{"compound": "clean TiN(100) surface", "system": "reaction RuCpEt(CO)2 → Ru(C5H5)Et(CO)* + CO* (RuCpEt(CO)2 = dicarbonyl(cyclopentadienyl)(ethyl)ruthenium), 1.16 nm² cell", "method": "optB88-vdW//r2SCAN+rVV10", "remark": "r2SCAN+rVV10 missed its lab check on barriers", "activation barrier (from the adsorbed state) [eV]": 1.03, "transition-state energy (relative to the separated reactants) [eV]": -0.50}
{"compound": "m-HfO2(-111) with surface hydroxyls present as bridging OH (2.3 nm⁻²) and terminal OH (2.3 nm⁻²)", "system": "reaction O-H* + HfCp(NMe2)3 → O-Hf(NMe2)3* + CpH (HfCp(NMe2)3 = (cyclopentadienyl)tris(dimethylamido)hafnium), 1.31 nm² cell", "method": "HSE06-D3(BJ)//r2SCAN+rVV10", "remark": "r2SCAN+rVV10 missed its lab check on barriers; a lower path may exist", "activation barrier (from the adsorbed state) [eV]": 1.05, "transition-state energy (relative to the separated reactants) [eV]": -0.60}
{"compound": "alpha-cristobalite SiO2(101) with 4.9 surface Si-H sites/nm²", "system": "reaction Mo(PhEt)2 → Mo(PhEt)* + PhEt (Mo(PhEt)2 = bis(ethylbenzene)molybdenum), 1.63 nm² cell", "method": "r2SCAN+rVV10", "remark": "this method missed its lab check on barriers; a lower path may exist; from a constrained structure, not a true saddle", "activation barrier (from the adsorbed state) [eV]": 2.53, "transition-state energy (relative to the separated reactants) [eV]": 1.94}